Simulation summary

α-cristobalite SiO2(101) slab with single (Q3) silanols at a coverage of 4.9 nm⁻², O atom (in C4H10GaO3; bonded to O and Ga; accepting an H bond from O) of the adsorbed product of the step O-GaEt2* + O3 → O-GaEt(OOOEt)* (earlier: GaEt3 binds at O-H and loses Et as C2H6), adsorbate coverage of 0.61 per nm² by HSE06 ΔSCF on r²SCAN+rVV10 geometries (remark: its lab check passed, but had no case like this; the product may have lower forms) → O 1s core ionization energy (relative to the vacuum level of the surface with no adsorbate, calibrated using one experimental peak) 537.77 eV, O 1s chemical shift referenced to the substrate's own O 1s line -0.19 eV
F/a-HfO2 at 6.7 F atoms nm⁻², O atom (bonded to H and C, and to Hf of the surface; donating an H bond to F) of intact adsorbed MeOH, adsorbate coverage of 0.84 per nm² by r²SCAN ΔSCF on r²SCAN+rVV10 geometries (remark: its lab check passed, but had no case like this; one small patch, and a learned potential made the glass; the surface is metastable, as it has a lower form; a bond of the surface opens) → O 1s core ionization energy (relative to the vacuum level of the surface with no adsorbate, calibrated using one experimental peak) 539.54 eV, O 1s chemical shift referenced to the substrate's own O 1s line 3.91 eV, ΔBE_initial(O 1s) vs. substrate peak 2.10 eV, final-state term of ΔEB(O 1s) relative to the substrate peak 1.81 eV
bare Cu(111) surface, O atom (bonded to C; one of 6 alike) of intact adsorbed dicobalt hexacarbonyl tert-butylacetylene, adsorbate coverage of 0.67 per nm² by RPBE ΔSCF on r²SCAN+rVV10 geometries (remark: its lab check passed, but had no case like this; partly dissociated, with a bond stretched by over 18%) → binding energy of the O 1s photoemission line (zero at the Fermi level, calibrated using one measured line) 531.59 eV
pristine monoclinic ZrO2(-111), O atom (in C4H9O; bonded to C, and to Zr of the surface; accepting an H bond from O) of reacted tBuOH (split into C4H9O (on Zr) and H (on O)), adsorbate coverage of 0.75 per nm² by HSE06 ΔSCF on r²SCAN+rVV10 geometries (remark: its lab check passed, but had no case like this; other products may be lower) → O 1s core ionization energy (relative to the vacuum level of the surface with no adsorbate, calibrated using one experimental peak) 535.64 eV, O 1s chemical shift referenced to the substrate's own O 1s line 0.46 eV